First-principles data

[r²SCAN] Σ11 (441)/(-2-25)[1-10] asymmetric tilt grain boundary in CsCl-type IrAl (remark: not checked against measurements): separation work = 3.29 J m-2
[scalar-relativistic ωB97M-V] an isolated pair of neutral N and Ge atoms, lowest electronic state found, relative to the separate atoms (remark: not checked against measurements): pair interaction energy at an interatomic distance of 0.9 Å = 54.43 eV, pair interaction energy at an interatomic distance of 1 Å = 31.12 eV, pair interaction energy at an interatomic distance of 1.1 Å = 16.31 eV, pair interaction energy at an interatomic distance of 1.2 Å = 7.173 eV, pair interaction energy at an interatomic distance of 1.3 Å = 1.752 eV, pair interaction energy at an interatomic distance of 1.4 Å = -1.284 eV
[B2GP-PLYP-D3(BJ)//ωB97X-D3(BJ)] gas-phase dissociative electron attachment e⁻ + WOCl4(NCMe) → WOCl3(NCMe)⁻ + Cl, NCMe: acetonitrile (remark: not checked against measurements; a ground state's spin is unsure): 0 K thermochemical threshold energy = 0.91 eV
[ωB97M-V without VV10//ωB97X-D3(BJ)] gaseous Rh(PF3)3, name: tris(trifluorophosphine)rhodium: dipole moment = 1.36 D